r²SCAN+rVV10 run on strontium pyroniobate (010) deposited on potassium niobate (010) finished: work of interfacial separation = 0.874 J m⁻², minimum interfacial distance = 2.45 Å, dipole-induced potential shift at the interface = -0.0122 eV
r²SCAN+rVV10 run on potassium auride oxide (110) deposited on barium telluride (100) finished: work of interfacial separation = 0.626 J m⁻², minimum interfacial distance = 2.43 Å, dipole-induced potential shift at the interface = -3.45 eV
r²SCAN+rVV10 run on cobalt(II,III) oxide (110) deposited on tetragonal barium titanate (110), lattice match 2 finished: work of interfacial separation = 2.63 J m⁻², minimum interfacial distance = 1.90 Å, dipole-induced potential shift at the interface = 0.689 eV
r²SCAN+rVV10 run on aluminum(111) deposited on trinickel silicide (111) finished: work of interfacial separation = 3.49 J m⁻², minimum interfacial distance = 2.36 Å, contact potential difference Φ(Al) − Φ(Ni3Si) = -1.05 eV
r²SCAN+rVV10 run on calcium orthogermanate (100) deposited on titanium dioxide (101) (P4_2/mnm) finished: work of interfacial separation = 0.823 J m⁻², minimum interfacial distance = 1.93 Å, dipole-induced potential shift at the interface = -2.36 eV
r²SCAN+rVV10 run on P6/mmm NdGa2(10-11) on Pnma TiSi(001), fit 2 finished: work of interfacial separation = 1.93 J m⁻², minimum interfacial distance = 2.36 Å, contact potential difference Φ(NdGa2) − Φ(TiSi) = -0.0851 eV
r²SCAN+rVV10 run on P-421m BaSe3(100) on F-43m ZnTe(110), fit 3 finished: work of interfacial separation = 0.295 J m⁻², minimum interfacial distance = 2.46 Å, dipole-induced potential shift at the interface = -0.152 eV
r²SCAN+rVV10 run on P-3m1 Cs2PtC2(10-10) on F-43m GaAs(110) finished: work of interfacial separation = 0.280 J m⁻², minimum interfacial distance = 3.69 Å, dipole-induced potential shift at the interface = -2.02 eV
r²SCAN+rVV10 run on F-43m AlP(110) on F-43m SiC(110) finished: work of interfacial separation = 2.58 J m⁻², minimum interfacial distance = 1.89 Å, dipole-induced potential shift at the interface = -0.384 eV
r²SCAN+rVV10 run on Cs2PtC2(10-10) deposited on MgBe2N2(0001) finished: work of interfacial separation = 0.246 J m⁻², minimum interfacial distance = 3.39 Å, dipole-induced potential shift at the interface = -0.376 eV
r²SCAN+rVV10 run on ScAlN2(010) [wurtzite (10-10)] deposited on orthorhombic strontium zirconate (001) finished: work of interfacial separation = 2.09 J m⁻², minimum interfacial distance = 2.03 Å, dipole-induced potential shift at the interface = -0.500 eV
r²SCAN+rVV10 run on silver oxide (110) deposited on silicon(110) finished: work of interfacial separation = 3.14 J m⁻², minimum interfacial distance = 1.65 Å, dipole-induced potential shift at the interface = -0.572 eV